| crystal | symmetry | theory | result |
|---|---|---|---|
| CsFeSiO4 | C2 | r2SCAN | largest atomic moment 3.49 μB; magnetisation 0.00 T; lead of parallel spins over the best other order -430 meV per magnetic atom |
| cubic AlPtHfLi | F-43m | HSEsol | magnetic moment 0.00 μB/atom |